Calculated properties

Within GAM, Ag₃CrH₆ (C2/m) is found to have a ΔEf of 0.38 eV/atom.

Within PBEsol, CoSc₂Sn (P4/mmm) is found to have a calculated density of 6.061 g cm⁻³, a mean distance to the closest neighbouring atom of 2.798 Å, a cell parameter a of 3.153 Å, a c-axis length of 7.374 Å and a ⟨dNN⟩ (Sn site, 14-fold coordination) of 3.210 Å.